Computed values

Q: What does r2SCAN+rVV10 give for the (110) surface of FeCoNi3 in I4mm (5.2 Å film)?
A: The density of states within about 0.2 eV of the Fermi level is 0.864 states/eV per atom, the spin polarisation near the Fermi level is -65.32 % and the largest spin moment on one atom is 3.234 μB.

Q: What does PBEsol give for PtCuTe4 in #10?
A: The density of states within about 0.4 eV of the Fermi level is 0.525 states/eV per atom.

Q: What does HSE06 give for P substituting for Te (P(Te)) (next to 1 Ca and 5 La) in CaLa4Te5 in #87 (1 of 15 replaced)?
A: The density of states within about 0.4 eV of the Fermi level is 0.426 states/eV per atom.

Q: What does r2SCAN give for the (11-20) ScZrCu4Ga2 surface in #187 (10.4 Å thick film)?
A: The mean distance to the nearest neighbour is 2.549 Å, the distance between the film's outermost nuclei is 8.449 Å and the shortest distance between two atoms is 2.468 Å.

Q: What does HSE06+D3 give for a two-dimensional crystal of CaHI in #129 (3 layers thick) (remark: doubtful: the cell may not be fully relaxed)?
A: The calculated band gap is 4.45 eV.

Task: estimate the r2SCAN result for neutral B in an interstitial position (B(i)) in NpAl3 in #221 (Al-rich environment, 32 atoms per supercell) (remark: not the ground state; doubtful: it includes the strain energy of another functional's geometry).
Answer: formation energy -0.12 eV

Task: estimate the HISS result for a neutral S vacancy (next to 3 Sc and 3 Zr) in Sc2ZrS3 in P63/mmc (36-atom cell).
Answer: density of states within about 0.4 eV of the Fermi level 0.357 states/eV per atom

Q: What does MACE-MPA-0 (machine-learned potential) give for Au substituting for Pt (Au(Pt)) (next to 4 Co, 4 Ni and 4 Pt) in CoPt2Ni2 in #107 (1 of 10 replaced)?
A: The substitution energy is 0.67 eV.

Task: estimate the r2SCAN result for the (001) RbNaCdO2 surface in #15 (7.2 Å thick film).
Answer: calculated band gap 1.74 eV

Task: estimate the PBEsol result for La substituting for Sr in SrAu4Sn in F-43m (1 in 4).
Answer: calculated gap between filled and empty levels 0.000 eV

Q: What does PBEsol give for Sc4Pt2AuAg in #166?
A: The bulk modulus is 127 GPa.

Q: What does MACE-MPA-0 (machine-learned potential) give for the (110) Ti3Co2Al surface in #123 (8.0 Å thick film)?
A: The surface energy is 1.82 J/m2.

Q: What does PBEsol give for the (010) K5AuCl4 surface in #12 (8.9 Å thick film)?
A: The ionization potential is 4.96 eV.

Q: What does PBEsol give for Rh21Ni2Pt in #71?
A: The density of states within about 0.4 eV of the Fermi level is 1.458 states/eV per atom, the spin polarisation near the Fermi level is -0.48 %, the largest spin moment on one atom is 0.619 μB and the energy of mixing from Rh7Pt and Rh7Ni in the Fm-3m structure is 0.543 meV/atom.

Q: What does HSEsol give for the (11-20) LaRhGe surface in #194 (8.5 Å thick film) (remark: doubtful: it includes the strain energy of another functional's geometry)?
A: The surface energy is 1.31 J/m2.

Task: estimate the PBEsol result for a neutral Zn vacancy defect (Vac(Zn)) in Ca6ZnGa in #139 (32-atom supercell) (remark: doubtful: it relaxed to a cell whose proportions differ from the given one's by over 8%).
Answer: density of states within about 0.4 eV of the Fermi level 0.904 states/eV per atom